First-principles data

AuPt$_4$ (space group R$\bar{3}$m, rhombohedral) was studied in PBEsol, where its lowest optical phonon at the zone centre (negative if imaginary) equals 36.03 cm⁻¹.
Cu3Au-type TiPt$_3$ was studied in r²SCAN, where its lowest optical phonon at the zone centre (negative if imaginary) equals 101.8 cm⁻¹.
Within SevenNet-l3i5 (machine-learned potential), CuPdScGe$_2$ (space group I$\bar{4}$m2, tetragonal) ((001) plane strained biaxially by -3.6%, remaining dimensions unchanged) is found to have a lowest optical phonon at the zone centre (negative if imaginary) of 77.37 cm⁻¹.
Within r²SCAN, CdNi$_2$Sc$_3$ (space group P4/mmm, tetragonal) is found to have a lowest optical phonon at the zone centre (negative if imaginary) of 80.97 cm⁻¹.
A-type lanthanum oxide (uniaxial strain ∥ [1$\bar{1}$00]: +1.5%) was studied in PBEsol, where its lowest optical phonon at the zone centre (negative if imaginary) equals 102.9 cm⁻¹, its mean electronic relative permittivity equals 4.889 and its long-wavelength refractive index (mean over directions) equals 2.211. In experiments on unstrained La2O3 (P-3m1), the electronic permittivity is 4 (from refractive index squared) and the refractive index is 2.03 (at 589 nm).
Within r²SCAN, Zn$_4$MgSe$_3$Te$_2$ (space group Cm, monoclinic) is found to have a lowest optical phonon at the zone centre (negative if imaginary) of 50.18 cm⁻¹, a mean electronic relative permittivity of 6.467 and a long-wavelength refractive index (mean over directions) of 2.543.
Within HSE06, AuPtRhLu (space group Pmmm, orthorhombic) (constrained to the ScRhPtAu lattice) is found to have a lowest optical phonon at the zone centre (negative if imaginary) of 112.9 cm⁻¹.
AlTa$_3$C$_2$ MAX phase (under uniaxial strain of +1.5% in the [0001] direction, other dimensions fixed) was studied in PET-OMAD-S (machine-learned potential), where its lowest optical phonon at the zone centre (negative if imaginary) equals 45.03 cm⁻¹.
Within SevenNet-0 (machine-learned potential), Ta$_3$MgB$_8$ (space group P6/mmm, hexagonal) is found to have a lowest optical phonon at the zone centre (negative if imaginary) of 36.61 cm⁻¹.
Within r²SCAN, BeCdSSe (space group P3m1, trigonal) is found to have a lowest optical phonon at the zone centre (negative if imaginary) of 28.53 cm⁻¹, a mean electronic relative permittivity of 5.563, a long-wavelength refractive index (mean over directions) of 2.359 and a birefringence (extraordinary less ordinary index) of 0.117.
Within r2SCAN+D3(BJ), InSb$_3$SeTe$_5$ (space group R3m, rhombohedral) (constrained to the BiSb$_3$SeTe$_5$ lattice) is found to have a lowest optical phonon at the zone centre (negative if imaginary) of 11.30 cm⁻¹.
Within MACE-MPA-0 (machine-learned potential), La$_6$N$_4$SO (space group C2/m, monoclinic) is found to have a lowest optical phonon at the zone centre (negative if imaginary) of 50.01 cm⁻¹.
Within r²SCAN, A15 RhNb$_3$ ((111) plane strained biaxially by +2%, remaining dimensions unchanged) is found to have a lowest optical phonon at the zone centre (negative if imaginary) of 101.7 cm⁻¹.
Within PET-OMat-S (machine-learned potential), Al$_3$BP$_3$Sb (space group P3m1, trigonal) (under 2 GPa) is found to have a lowest optical phonon at the zone centre (negative if imaginary) of 55.19 cm⁻¹.
Within SevenNet-l3i5 (machine-learned potential), BiYNa$_2$O$_4$ (space group P2/m, monoclinic) is found to have a lowest optical phonon at the zone centre (negative if imaginary) of 62.26 cm⁻¹.
CaBaSb (space group P4/nmm, tetragonal) was studied in PET-OMat-S (machine-learned potential), where its lowest optical phonon at the zone centre (negative if imaginary) equals 52.41 cm⁻¹.
LaRu (space group P63/mmc) was studied in MACE-MPA-0 (machine-learned potential), where its lowest optical phonon at the zone centre (negative if imaginary) equals -34.24 cm⁻¹.
CsScCdBr6 (space group P312) was studied in LDA, where its lowest optical phonon at the zone centre (negative if imaginary) equals 27.09 cm⁻¹.
PbZr$_4$Ge (space group Imma, orthorhombic) was studied in PET-OMat-S (machine-learned potential), where its lowest optical phonon at the zone centre (negative if imaginary) equals 48.23 cm⁻¹.
AuCuRhSc (space group Pmmm, orthorhombic) was studied in PET-MAD-S 1.6 (machine-learned potential), where its lowest optical phonon at the zone centre (negative if imaginary) equals 125.7 cm⁻¹.
CsCl$_2$ (space group I4/mmm, tetragonal) was studied in PBEsol+D4, where its lowest optical phonon at the zone centre (negative if imaginary) equals 21.31 cm⁻¹, its mean electronic relative permittivity equals 3.360, its long-wavelength refractive index (mean over directions) equals 1.833 and its birefringence (extraordinary less ordinary index) equals 0.722.
C5Sn3 (space group R3m) was studied in SevenNet-l3i5 (machine-learned potential), where its lowest optical phonon at the zone centre (negative if imaginary) equals -440.5 cm⁻¹.
Within PET-OMAD-S (machine-learned potential), B5N3PAs (space group Imm2) (+1.5% shear strain between [001] and [100]) is found to have a lowest optical phonon at the zone centre (negative if imaginary) of 154.2 cm⁻¹.
Within HSE06, ordered InP$_{0.75}$Sb$_{0.25}$ (space group Pmm2, orthorhombic) (constrained to the In$_4$As$_3$Sb lattice) is found to have a lowest optical phonon at the zone centre (negative if imaginary) of 52.01 cm⁻¹.
ZnHg$_2$CdTe$_4$ (space group P$\bar{4}$m2, tetragonal) (under biaxial strain of -1% in the (110) plane) was studied in Stillinger-Weber (force field), where its lowest optical phonon at the zone centre (negative if imaginary) equals 36.17 cm⁻¹.
Within PBEsol, ZnCuRhHf (space group I$\bar{4}$m2, tetragonal) is found to have a lowest optical phonon at the zone centre (negative if imaginary) of 113.6 cm⁻¹, a resistivity from phonons at 300 K (in the basal plane) of 43.29 μΩ cm, a resistivity from phonons at 300 K (along c) of 143.0 μΩ cm, an electron-phonon coupling constant λ of 0.241 and an electrons' mean free path at 300 K of 7.292 nm.
Within HSE06, Nb$_3$Ta$_4$ (space group P6/mmm, hexagonal) ((0001) plane strained biaxially by -3.6%, remaining dimensions unchanged) is found to have a lowest optical phonon at the zone centre (negative if imaginary) of 98.12 cm⁻¹.
Within r²SCAN, CsRbSrSe2O8 (space group R3m) is found to have a lowest optical phonon at the zone centre (negative if imaginary) of -54.46 cm⁻¹, a mean electronic relative permittivity of 2.702, a long-wavelength refractive index (mean over directions) of 1.644 and a birefringence (extraordinary less ordinary index) of -0.014.
AlIn$_2$P$_2$As (space group I$\bar{4}$m2, tetragonal) was studied in r²SCAN, where its lowest optical phonon at the zone centre (negative if imaginary) equals 59.69 cm⁻¹, its mean lattice thermal conductivity at 300 K equals 22.59 W/(m K), its lattice thermal conductivity across the c axis at 300 K equals 25.95 W/(m K) and its mean lattice thermal conductivity at 300 K with a single isotope of each element equals 22.63 W/(m K).
Within PBEsol, Ta3Nb3As3Sb2P (space group C2) (-0.75% biaxial strain in the (001) plane) is found to have a lowest optical phonon at the zone centre (negative if imaginary) of 82.67 cm⁻¹.
AgMo$_3$ (space group P2/m, monoclinic) was studied in PET-OMat-S (machine-learned potential), where its lowest optical phonon at the zone centre (negative if imaginary) equals 63.44 cm⁻¹.
Within HISS, Cr$_2$Ti (space group Fd$\bar{3}$m, cubic) is found to have a lowest optical phonon at the zone centre (negative if imaginary) of 250.6 cm⁻¹.